Computed values

InGaZnO$_4$ with an amorphous structure, In atom (bonded to 5 O at 2.01 to 2.18 Å), defect-free, melt-quenched sample 1 by r²SCAN with semicore states (remark: such values missed their lab check, which had only other elements; a learned potential made the glass) → indium-115 quadrupolar coupling C_Q -195 MHz